1. a-Si3N4 surface bearing 4.3 NH2 groups and 4.3 NH groups per nm², reaction N-H* + Si(nPr)Cl3 → N-Si(nPr)Cl2* + HCl (Si(nPr)Cl3 = trichloro(propyl)silane), simulation cell cross-section 1.16 nm²: HSE06-D3(BJ)//r2SCAN+rVV10 (remark: not checked against measurements; its edge-sharing tetrahedra may be unusually reactive; one patch of a glass that a learned potential made; the slab has a lower form) ΔE_rxn (separated reactants → adsorbed products) -0.55 eV, reaction energy to the fully separated products, referenced to the separated reactants -0.25 eV, energy required to desorb the gaseous product 0.31 eV
2. OH-terminated amorphous TiO2 (4.1 OH nm⁻²), reaction O-H* + Ru(EtCp)2 → O-Ru(EtCp)* + EtCpH (Ru(EtCp)2 = bis(ethylcyclopentadienyl)ruthenium) at a full inhibitor layer of aniline (bound by aniline + OH* → C6H6N* + H2O; 2.7 per nm²), less one molecule per cell,, simulation cell cross-section 1.46 nm²: rev-vdW-DF2//r2SCAN+rVV10 (remark: not checked against measurements; one patch of a glass that a learned potential made) ΔE_rxn (separated reactants → adsorbed products) -0.28 eV